Calculations on In₄AlP₄As in Imm2 with DFT-PBE yield a mass density of 4.416 g cm⁻³, an average nearest-neighbor distance of 2.538 angstrom, an a of 4.176 angstrom, a lattice parameter b of 4.176 angstrom, a length of lattice vector c of 29.54 angstrom and an avg. NN distance at the Al site (4 neighbors) of 2.433 angstrom.
Calculations on SnZnS₂ in P4/mmm with DFT (LDA) yield a cell volume per atom of 19.3 Å^3/atom.
Calculations on RhCo in Pm3̄m with PET-OMat-S (machine-learned potential) yield a cell volume per atom of 13.0 Å^3/atom.
With DFT-r2SCAN, we obtain for Ni₉Pt₂Pd in P4/mmm a density of states N(E) averaged over approximately EF ± 0.4 eV of 1.183 states/eV per atom, a spin polarization near EF of -74.56 % and a maximum local spin moment of 0.878 Bohr magnetons.
Calculations on lanthanum yttrium oxide in P3̄m1 ((0001) in-plane biaxial strain of +3.6%) with DFT (LDA) yield a frequency of the lowest Γ-point optical mode (negative values denote imaginary frequencies) of 80.84 cm^-1, an average ε∞ of 4.831, a long-wavelength refractive index n∞ averaged over polarisation directions of 2.198 and a birefringence n∥ − n⊥ relative to the optic axis of 0.007.
With DFT-r2SCAN, we obtain for InGa in Aem2 a density of states N(E) averaged over approximately EF ± 0.2 eV of 0.209 states/eV per atom.
Calculations on HfMoTi2O8 in Cmm2 with DFT-PBEsol yield a mass density of 6.226 g cm⁻³, an average nearest-neighbor distance of 1.974 angstrom, an a of 6.578 angstrom, a lattice parameter b of 6.658 angstrom, a length of lattice vector c of 6.067 angstrom and an avg. NN distance at the Mo site (6 neighbors) of 1.996 angstrom.
With DFT-PBEsol, we obtain for IrPdSi₂ in P2₁/m an avg. NN distance at the Ir site (10 neighbors) of 2.618 angstrom.
Calculations on BeCdNI in P3m1 (at 5 GPa) with DFT-HSE06 yield a theoretical E_gap of 1.86 eV.
With DFT-HSE06, we obtain for FeSeS in Pmn2₁ ((100) in-plane biaxial strain of +2.4%) a theoretical E_gap of 1.52 eV.
Calculations on MgMnTe₂ in Cm with DFT-PBEsol (remark: doubtful) yield a mh* (harmonic average over directions) of 0.855 m_0.
Calculations on InBiSb2 in P-4m2 with SevenNet-l3i5 (machine-learned potential) (remark: doubtful: it relaxed to a cell whose proportions differ from the given one's by over 8%) yield a formation enthalpy of 0.12 eV per atom.
Calculations on SrMgSe₂ in P4/mmm with GW (G0W0@PBE) yield a theoretical minimum direct band gap of 1.666 eV.
Calculations on LaSn2Ge2 in P-3m1 with DFT-PBEsol yield a formation enthalpy of -0.34 eV per atom.
Calculations on In₂Ga₂P₃As in R3m (uniaxial strain ∥ [0001]: +3%) with DFT (LDA) yield a theoretical E_gap of 0.00 eV.
Calculations on zinc-blende aluminium phosphide ((110) in-plane biaxial strain of +1%) with DFT (LDA) yield a cell volume per atom of 20.4 Å^3/atom.
Calculations on nickel monoaluminide in R3̄m (under biaxial strain of +4.5% in the (0001) plane, other dimensions fixed) with DFT-PBEsol yield an average nearest-neighbor distance of 2.526 angstrom, a minimum first-shell distance around Al of 2.526 angstrom and a distance from Al to its farthest first-shell neighbor of 2.822 angstrom.
Calculations on La3Pb in Pm-3m with DFT-PBEsol yield a B0 of 46 GPa.
Calculations on BAl3As4 in P-4m2 with DFT-PBE yield a theoretical E_gap of 0.88 eV.
Calculations on CoNiSi in P3m1 with DFT-PBEsol yield a formation enthalpy of -0.54 eV per atom.
Calculations on Y₂Sc₂InN₅ in R3m with PET-OMat-S (machine-learned potential) yield a B0 of 167 GPa.
Calculations on InGaO3 in P63/mmc with DFT-PBE yield a frequency of the lowest Γ-point optical mode (negative values denote imaginary frequencies) of 80.55 cm^-1.
Calculations on AlB2N3 in P63/mcm with DFT-HSE06 yield a theoretical minimum direct band gap of 4.260 eV.
Calculations on Ag₆InSn in P4/mmm with DFT-PBE yield a cell volume per atom of 19.2 Å^3/atom.
With PW91, we obtain for WMoZn₁₂ in R3̄m ((0001) in-plane biaxial strain of -1.5%) a cell volume per atom of 15.7 Å^3/atom.
With DFT (LDA), we obtain for PbZnSeTe in P3m1 a mh* (harmonic average over directions) of 0.481 m_0.
With DFT-PBE, we obtain for Pr₂CoGa₈ in P4/mmm a formation enthalpy of -0.46 eV per atom.
Calculations on Ga₄TeSe₂S in R3m with DFT (LDA) yield a c13 of 15.56 GPa, a c33 of 38.78 GPa, a c44 of 11.06 GPa and a polycrystalline Poisson's ratio ν (Hill average) of 0.259.
With MACE-MPA-0+D3(BJ) (machine-learned potential), we obtain for Cu₂InGaO₄ in P2/m a formation enthalpy of -1.35 eV per atom.
Calculations on a sheet of SnPtS₂Se₂ (+2% in-plane uniaxial strain perpendicular to the shortest lattice vector, other dimensions fixed) with rev-vdW-DF2 (remark: doubtful) yield an electron affinity of 4.64 eV.
Calculations on hexagonal diamond tin in P6₃/mmc with DFT-r2SCAN (remark: doubtful) yield a density of states N(E) averaged over approximately EF ± 0.2 eV of 0.021 states/eV per atom.
Calculations on Ge₃Si₃N₈ in Pm ((100) in-plane biaxial strain of -1.5%) with PET-OMat-S (machine-learned potential) yield a cell volume per atom of 11.4 Å^3/atom.